According to PBEsol, the (11-20) surface of CoCuAl5 (space group R3m) (4.2 Å film) has a calculated VBM–CBM gap of 0.00 eV.